First-principles data

Task: estimate the LDA (VWN) result for NbMoN2 (P-3m1, no. 164) ([1-100]–[0001] shear strain: +4.5%).
Answer: density of states within about 0.2 eV of the Fermi energy 0.389 states/eV per atom